[r²SCAN] monoclinic HfO2 (space group P2_1/c), Au_Hf defect, defect charge of -1: Bader atomic charge at a single Hf site (distance to defect centre: 3.2 Å) = 2.64 e, Bader atomic charge at a single Hf site (distance to defect centre: 3.5 Å) = 2.64 e, q_Bader(Hf) averaged over 3 atoms 3.6 Å from the defect center = 2.65 e, Bader atomic charge at a single Hf site (distance to defect centre: 4.0 Å) = 2.63 e